First-principles data

Q: What does HSE give for silicon replacing hafnium adjacent to zirconium replacing hafnium in polar orthorhombic HfO₂ in Pca2₁, orthorhombic (charge -1, spin 1/2, about C1 symmetry, nucleus: Hf with 7 O at 2.11 to 2.25 Å, 3.28 Å from the atom with the most spin) (remark: the electron may be partly the host's own)?
A: The integrated spin magnetization in the atom's Voronoi volume is 0.007 electrons and the Nd↑ − Nd↓ in the atom's PAW sphere is 0.007 electrons.

Task: estimate the r²SCAN on HSE06 geometries result for indium on a lattice site adjacent to the cobalt interstitial in Si (charge 0, spin 1, about C3v symmetry, nucleus: In with 4 Si at 2.47 to 2.59 Å and 1 Co at 2.57 Å, part of the defect, 2.57 Å from the atom with the most spin).
Answer: integrated spin magnetization in the atom's Voronoi volume 0.069 electrons

Task: estimate the r²SCAN on HSE06 geometries result for hafnium replacing zirconium adjacent to silicon replacing zirconium in baddeleyite (ZrO₂) (charge -1, spin 1/2, about C1 symmetry, nucleus: Hf with 7 O at 2.04 to 2.26 Å, part of the defect, 3.45 Å from the atom with the most spin).
Answer: integrated spin magnetization in the atom's Voronoi volume 0.010 electrons

Q: What does DD-PBE0 on HSE06 geometries give for gallium replacing silicon adjacent to titanium replacing silicon in 4H-SiC (4H polytype, charge 0, spin 1/2, on the hexagonal site of Si and the quasi-cubic site of Si, about Cs symmetry, nucleus: Si with 4 C at 1.85 to 1.90 Å, 1.85 Å from the atom with the most spin, mean of 2 alike) (remark: probably depends on the cell's size)?
A: The integrated spin magnetization in the atom's Voronoi volume is 0.001 electrons.

Q: What does r²SCAN on HSE06 geometries give for copper replacing gallium in GaP (charge -1, spin 1/2, about C1 symmetry, nucleus: P with 1 Cu at 2.30 Å and 3 Ga at 2.34 to 2.36 Å, 2.3 Å from the atom with the most spin)?
A: The integrated spin magnetization in the atom's Voronoi volume is 0.199 electrons.

Task: estimate the PBEsol on HSE06 geometries result for C on Si's site next to Mg on Si's site in β-Si3N4 in P63/m (charge -1, spin 1/2, about C1 symmetry, nucleus: Si with 4 N at 1.68 to 1.75 Å, 3.24 Å from the atom with the most spin).
Answer: integrated spin magnetization in the atom's Voronoi volume 0.008 electrons

Q: What does HSE give for silicon replacing gallium adjacent to a gallium monovacancy in GaAs (charge 0, spin 1, about C1 symmetry, nucleus: As with 3 Ga at 2.43 to 2.46 Å, 3.66 Å from the atom with the most spin) (remark: the ground state is unsure)?
A: The integrated spin magnetization in the atom's Voronoi volume is 0.099 electrons, the integrated s spin density inside the atomic PAW sphere is 0.013 electrons, the p-orbital spin population in the atom's PAW sphere is 0.046 electrons and the Nd↑ − Nd↓ in the atom's PAW sphere is 0.001 electrons.

Task: estimate the r²SCAN on HSE06 geometries result for tungsten replacing hafnium adjacent to an oxygen interstitial in ordered Hf₀.₅Zr₀.₅O₂ in Pc, monoclinic (polar orthorhombic phase, Hf and Zr in alternate (001) planes, charge -2, spin 1, about C1 symmetry, nucleus: W with 7 O at 1.98 to 2.28 Å, part of the defect and with the most spin).
Answer: integrated spin magnetization in the atom's Voronoi volume 1.488 electrons

Q: What does HSE give for titanium replacing hafnium adjacent to an oxygen monovacancy in zircon-type HfSiO₄ (charge -1, spin 1/2, about Cs symmetry, nucleus: Hf with 7 O at 2.09 to 2.27 Å, 3.63 Å from the atom with the most spin)?
A: The integrated spin magnetization in the atom's Voronoi volume is -0.001 electrons.